DFT results

Formula & Functional & Remark & Energy of the substitutional B above the most stable state of B there [eV] & Energy of the interstitial B above the most stable state of B there [eV] \\
\hline
B diffusion along the Σ3 (110) twist grain boundary in bcc Mo & DFT-PBEsol & the same calculation in r2SCAN missed its lab check & 0.90 & 0.00 \\